Computed values

HSE06 run on monoclinic ZrO2 (P21/c), Nb on Zr's site next to interstitial H, charge -1, spin 1/2, about C1 symmetry, nucleus: Zr with 7 O at 2.07 to 2.27 Å, 3.53 Å from the atom with the most spin (remark: hardly checked against measurements for such a metal; the isotropic part is numerically unsure by about 3 MHz; the isotropic part lacks core polarization) finished: isotropic ⁹¹Zr hyperfine coupling a = -4.63 MHz